Computed values

DFT-r2SCAN run on Ba3ScTi2O8 (space group P-3m1) finished: average on-site plus induced spin moment μ_s per Sc = 0.31 μ_B, average on-site plus induced spin moment μ_s per Ti = 0.32 μ_B